Simulation summary

Crystal & Symmetry & Theory & Volume per atom [Å3/atom] \\
\hline
LaGaO & P4/nmm & HSE06 hybrid DFT & 22.2 \\
InGa$_{2}$Al$_{3}$N$_{6}$ & Amm2 & PET-OMat-S (machine-learned potential) & 11.4 \\